Calculated properties

When a regular Si-Si bond near the interface of SiO2 on Si0.5Ge0.5(001) strained to Si (1.6 Å into the Si0.5Ge0.5 from interface 1, total charge 0, reaction: Si-Si + HCl → Si-Cl + H-Si) is calculated with HISS (remark: one path at one site in one model; more than one step, with one saddle converged; not checked against measurements), the ΔE‡ (forward) is 1.61 eV and the barrier height for the reverse reaction is 1.09 eV.